Computed values

DFT-r2SCAN run on ScTc3C (space group Pm-3m, no. 221) finished: V/N = 14 Å3/atom
DFT-r2SCAN run on Lu3AlN (space group Pm-3m, no. 221) finished: V/N = 20 Å3/atom
r2SCAN+rVV10 run on HgCdAsBr (space group Pmma, no. 51) finished: V/N = 30 Å3/atom
r2SCAN+rVV10 run on Hg2SeS (space group P-4m2, no. 115) finished: V/N = 27 Å3/atom
vdW-DF-cx run on BiMoO4(IO3) (space group P3, no. 143) finished: V/N = 16 Å3/atom
r2SCAN+rVV10 run on BaCdTe2 (space group Pnma, no. 62) finished: V/N = 36 Å3/atom
DFT-r2SCAN run on Sr2BeSi3 (space group P3m1, no. 156) finished: V/N = 22 Å3/atom
DFT-r2SCAN run on PtGa (space group P213) finished: V/N = 15 Å3/atom